Computed values

hexagonal Pd2Ge in P-62m, +1% biaxial strain in the (0001) plane | SevenNet-l3i5 (machine-learned potential) | strain energy per atom 0.479 meV/atom | direction-averaged in-plane stress σip (positive for tension) 0.469 GPa
HfZrPtS6 in P3m1 | r2SCAN+D3(BJ) | hole effective mass mh* harmonically averaged over directions 1.010 m₀
B5N2Sb2As in Cm | DFT (PBEsol) | calculated bandgap energy 0.00 eV
Ir8PdPt in P4/m | AM05 | average DOS within approximately ±0.4 eV of the Fermi level 1.058 states/eV per atom